With v2-sregTM, we obtain for Sc4Ir2Si [R-3m] a density of states within about 0.2 eV of the Fermi energy of 0.483 states/eV per atom.

Calculations on a (001)-oriented film of Ba3Au2Ge4 (about 9 Å thick (on the ordered crystal's own axes), with Ca for the outermost Ba) with PBEsol yield a density of states within about 0.2 eV of the Fermi energy of 0.689 states/eV per atom.

Calculations on Sc4WRu5 [P4/mmm] with PBEsol yield a density of states within about 0.2 eV of the Fermi energy of 0.602 states/eV per atom.

Calculations on the (101) surface of Y4AgZn [P4/mmm] (10.2 Å film) with r2SCAN+rVV10 yield a density of states within about 0.2 eV of the Fermi energy of 1.332 states/eV per atom.

Calculations on the (110) surface of CoAgCu4 [P4mm] (3.7 Å film) with HSE06 yield a density of states within about 0.2 eV of the Fermi energy of 0.246 states/eV per atom and a largest single-site spin moment (m_max) of 2.029 μB.

With N12, we obtain for the (001) surface of RhAu8 [I4/mmm] (8.1 Å film) a density of states within about 0.2 eV of the Fermi energy of 0.556 states/eV per atom.

Calculations on the (100) surface of Mg2Au2Ag3 [C2/m] (13.2 Å film) with MS0 yield a density of states within about 0.2 eV of the Fermi energy of 0.273 states/eV per atom.

With r2SCAN+SOC, we obtain for the (110) surface of MgPt2Al [P4/mmm] (8.2 Å film) a density of states within about 0.2 eV of the Fermi energy of 0.410 states/eV per atom.

With PBEsol, we obtain for Hf2CuGe2 [C2/m] a density of states within about 0.2 eV of the Fermi energy of 0.410 states/eV per atom, a polycrystalline shear modulus in the Voigt-Reuss-Hill approximation of 78.36 GPa, a VRH Young's modulus of 200.4 GPa, a ν_H of 0.279, a longitudinal wave velocity of the polycrystalline aggregate of 4.724 km s⁻¹ and an isotropic aggregate V_S of 2.616 km s⁻¹.

Calculations on the (11-20) surface of RuCo3 [P-6m2] (3.8 Å film) with r2SCAN yield a density of states within about 0.2 eV of the Fermi energy of 1.077 states/eV per atom, a spin polarization near E_F of -36.54 % and a largest single-site spin moment (m_max) of 2.038 μB.

Calculations on a (11-20) film of LaScP2 (about 12 Å thick (on the ordered crystal's own axes), with Lu for the outermost La) with PBEsol yield a density of states within about 0.2 eV of the Fermi energy of 0.392 states/eV per atom.

With HSE12s, we obtain for the (11-20) surface of Sc2SbTe [P63/mmc] (6.1 Å film) a density of states within about 0.2 eV of the Fermi energy of 0.507 states/eV per atom.

Calculations on the (100) surface of AuSnBi2 [Pmmn] (7.8 Å film) with mBEEF (remark: doubtful) yield a density of states within about 0.2 eV of the Fermi energy of 0.567 states/eV per atom.

Calculations on the (100) surface of NiCu2Al [I-4m2] (3.6 Å film) with r2SCAN yield a density of states within about 0.2 eV of the Fermi energy of 0.532 states/eV per atom.

With HSE06, we obtain for the (101) surface of La4Sc [I4/mmm] (3.6 Å film) a density of states within about 0.2 eV of the Fermi energy of 1.983 states/eV per atom.

Calculations on the (111) surface of nickel (Ni) [Fm-3m] (6.0 Å film) with LDA yield a density of states within about 0.2 eV of the Fermi energy of 1.971 states/eV per atom, a spin polarization near E_F of -82.92 % and a largest single-site spin moment (m_max) of 0.706 μB.

Calculations on the (100) surface of HfMoN2 [Pnma] (10.9 Å film) with PBEsol yield a density of states within about 0.2 eV of the Fermi energy of 0.377 states/eV per atom.

Calculations on a (11-20)-oriented film of BaGeAs (about 9 Å thick, with Al for the outermost As) with MS1 yield a density of states within about 0.2 eV of the Fermi energy of 0.482 states/eV per atom.

Calculations on the (010) surface of Hf2ZrTiN4 [C2/m] (4.7 Å film) with LDA yield a density of states within about 0.2 eV of the Fermi energy of 0.667 states/eV per atom.

With r2SCAN, we obtain for the (110) surface of MnPd2Sn [Fm-3m] (8.9 Å film) a density of states within about 0.2 eV of the Fermi energy of 0.440 states/eV per atom and a largest single-site spin moment (m_max) of 4.480 μB.

With r2SCAN+rVV10, we obtain for AlB2-type magnesium diboride a density of states within about 0.2 eV of the Fermi energy of 0.218 states/eV per atom and a ⟨v_F⟩ of 8.750 10⁵ m/s.

Calculations on the (11-20) surface of La2PtAl [R3m] (13.6 Å film) with HSE06 yield a density of states within about 0.2 eV of the Fermi energy of 0.647 states/eV per atom.

Calculations on a (010)-oriented film of SrAu2AgGe (about 9 Å thick ({100} on the underlying tetragonal axes), with Sn for the outermost Ge) with r2SCAN yield a density of states within about 0.2 eV of the Fermi energy of 0.466 states/eV per atom.

With PBEsol, we obtain for the (100) surface of IrCu [C2/m] (10.7 Å film) a density of states within about 0.2 eV of the Fermi energy of 1.258 states/eV per atom.

Calculations on VWSn [I4/mmm] with PBEsol yield a density of states within about 0.2 eV of the Fermi energy of 0.952 states/eV per atom, a polycrystalline shear modulus in the Voigt-Reuss-Hill approximation of 64.16 GPa, a VRH Young's modulus of 169.2 GPa, a single-crystal elastic constant C11 of 237.7 GPa, a single-crystal elastic constant C12 of 117.5 GPa and a single-crystal elastic constant C13 of 115.4 GPa.

With r2SCAN+SOC, we obtain for Hf4AlC2Se [P-6m2] a density of states within about 0.2 eV of the Fermi energy of 0.185 states/eV per atom.

With v2-sregTM, we obtain for the (101) surface of Ta5Mo4Ni [P4/mmm] (9.4 Å film) a density of states within about 0.2 eV of the Fermi energy of 0.994 states/eV per atom.

Calculations on the (10-11) surface of HfMn6Sn6 [P6/mmm] (4.1 Å film) with PBEsol yield a density of states within about 0.2 eV of the Fermi energy of 0.879 states/eV per atom, a spin polarization near E_F of 8.67 % and a largest single-site spin moment (m_max) of 3.175 μB.

With r2SCAN, we obtain for the (0001) surface of Fe6Co [R-3m] (11.3 Å film) a density of states within about 0.2 eV of the Fermi energy of 0.573 states/eV per atom, a spin polarization near E_F of -60.62 % and a largest single-site spin moment (m_max) of 3.057 μB.

Calculations on the (110) surface of Sc3PtNi2 [P4/mmm] (9.0 Å film) with HSE06 yield a density of states within about 0.2 eV of the Fermi energy of 0.398 states/eV per atom.

Calculations on the (010) surface of Au3Ge2 [P-1] (21.0 Å film) with HSE06 yield a density of states within about 0.2 eV of the Fermi energy of 0.293 states/eV per atom.

Calculations on the (100) surface of TmCo2B2C [I4/mmm] (3.5 Å film) with r2SCAN yield a density of states within about 0.2 eV of the Fermi energy of 0.759 states/eV per atom, a spin polarization near E_F of -65.37 % and a largest single-site spin moment (m_max) of 1.552 μB.